Computed values

bare (0001)-oriented ruthenium surface, Ru atom (in C10H9Ru; bonded to 8 C, and to 3 Ru of the surface) of reacted RuCp2 (split into C10H9Ru (on Ru) and H (on Ru)), coverage 0.99 per nm²; RPBE ΔSCF on r²SCAN+rVV10 geometries (remark: its lab check passed, but had no case like this; other products may be lower; less sure for a transition metal in a compound); Ru 3d5/2 core-electron binding energy (CEBE) from EF on a scale anchored to one measured line 280.07 eV; ΔBE(Ru 3d5/2) vs. the substrate peak 0.07 eV